Calculated properties

crystal; space group; system; method; remark; Fermi contact hyperfine parameter a of ¹¹⁵In [MHz]; b(¹¹⁵In) (A∥ = a + 2b) [MHz]
InGaZnO₄; P2/m; Li–N defect pair (Li_Zn–N_O), Ga and Zn ordered in rows, charge +3, spin 1/2, on the O site with 2 Ga and 2 Zn at a mean 1.99 Å, about C1 symmetry, nucleus: In with 6 O at 2.08 to 2.24 Å, 3.05 Å from the atom with the most spin; HSE; the isotropic part lacks core polarization; 37.7; 3.88
bixbyite In₂O₃; Ia-3; In vacancy (V_In), charge -2, spin 1/2, on the In site with 6 O at a mean 2.19 Å, about C1 symmetry, nucleus: In with 6 O at 2.07 to 2.28 Å, 2.28 Å from the atom with the most spin; HSE; "this charge is never the stable one; the isotropic part lacks core polarization"; -117; -1.33